crystal  space group  case  functional  remark  result
amorphous Si3N4 with 4.3 NH2 and 4.3 NH per nm²  -  reaction RuO4 → RuO4* (in which the surface's Si-N bond parts) at a full inhibitor layer of octylphosphonic acid (bound by OctPO3H2 + NH2* → PC8H18O3* + NH3; 4.3 per nm²), less one molecule per cell,, 1.16 nm² cell  optB88-vdW//r²SCAN+rVV10  not checked against measurements; a structure isn't fully relaxed; from a constrained structure, not a true saddle; its edge-sharing tetrahedra may be unusually reactive; its electronic state is in doubt; one patch of a glass that a learned potential made; other bonds change too; the reference layer relaxed to a lower form; the slab has a lower form  transition-state energy referenced to the reactants at infinite separation 5.14 eV; transition-state energy relative to the adsorbed state 5.60 eV; ΔETS = ETS(with inhibitor) − ETS(without inhibitor), best site on each surface 4.95 eV
InP  F-43m  under [211] uniaxial tensile stress  r2SCAN meta-GGA  -  small-strain Young's modulus 92 GPa
substitutional nitrogen on the sulfur sublattice of an unsupported 2H-MoS₂ monolayer at 4% tensile biaxial strain  -  -  dielectric-dependent range-separated hybrid r²SCAN  such values missed their lab check  ε(+1/0) − Ev 0.17 eV; Ec − ε(+1/0) 1.59 eV; charge-state transition energy E(+1/0) on the absolute vacuum scale -6.19 eV; ε(0/-1) − Ev 1.09 eV; Ec − ε(0/-1) 0.67 eV; charge-state transition energy E(0/-1) on the absolute vacuum scale -5.27 eV
loss of H⁺ and H₂O from [Hg(OH)(H₂O)₃]⁺ to give [Hg(OH)₂(H₂O)] in water  -  -  PBE0-D3(BJ)/SMD//B3LYP-D4 with 12 explicit outer waters  the same calculation in ωB97M-V/SMD missed its lab check; the method's mean absolute error on like measurements is 2.2 log units  pK_a at 25 °C 2.6
alpha-quartz SiO₂  P3₂21  Pt-on-Si substitution, most stable configuration of each charge state  DD-r²SCAN  the supercell may bias an open shell's anisotropy; not checked against measurements  slope of the defect formation energy versus biaxial strain in the (001) plane (tensile positive) for charge state 0 -71 meV/%; minimum ∂E_form/∂ε over orientations, uniaxial tension along [100] with lateral relaxation, charge state 0 -44 meV/%; dE_f/dε for uniaxial stress ∥ [100] (ε > 0 in tension, q = 0, max. over orientations) -5 meV/%
transition state of the gas-phase protolysis Ti(N(CH3)2)4 + CH3OH → Ti(N(CH3)2)3(CH3O) + HN(CH3)2  -  singlet-state reaction  ωB97X-D3(BJ)  -  length of the forming H–N bond 1.42 Å; Mayer bond order (MBO) of the H–N bond being formed 0.27
Al2Ti  Cmmm  averaged over orientations, single crystal with fully diffuse surfaces, with the a axis shorter than b  PBEsol + a Boltzmann size-effect model  not checked against measurements; its bulk resistivity comes from a calculation that missed its lab check  resistivity of a 5 nm wide square wire at 295 K 57.6 μΩ cm; resistivity of a 10 nm wide square wire at 295 K 38.0 μΩ cm; resistivity of a 20 nm wide square wire at 295 K 28.0 μΩ cm; resistivity of a 50 nm wide square wire at 295 K 22.2 μΩ cm
clean InP(110)  -  reaction Ga (adatom) + In (top layer) → Ga (top layer) + In (adatom) (an adatom's exchange into the top layer), 1.47 nm² cell  rev-vdW-DF2//r²SCAN+rVV10  not checked against measurements  barrier height 1.02 eV; barrier for the reverse reaction 1.45 eV